DFT results

* GaIn2LiAs2Se2 (P-4m2): an optimally tuned hybrid (PBE-based, with a spin-orbit correction) calculated smallest vertical gap minus fundamental gap at the optimally tuned hybrid level 0.00 eV
* lead chromium oxide (PbCrO4) (I41/a): r2SCAN E_form -1.76 eV atom⁻¹; vs lab value: PbCrO4 (P21/c): formation enthalpy = -930.9 kJ/mol (298.15 K)
* HfCl2 (P63/mmc): rev-vdW-DF2 cell volume per atom 20.7 Å³/atom
* MgYbB24C4 (Imm2): r2SCAN E_form -0.24 eV atom⁻¹
* Y2InN (Cmcm): r2SCAN cell volume per atom 20.5 Å³/atom
* lanthanum carbide (LaC2) (Immm), (110) slab: r2SCAN+rVV10 workfunction 2.70 eV
* cesium indium antimonide (CsInSb4) (Pnma): HSE06 calculated direct gap Eg^dir 0.78 eV
* calcium praseodymium germanide (Ca3PrGe4) (Pmm2): MS2 mass density 4.67 g/cm³, total density of states (TDOS) at EF 0.50 per eV per atom